compound  space group  method  calculated band gap [eV]
YMg(CN2)N  R3m  HSE06  4.13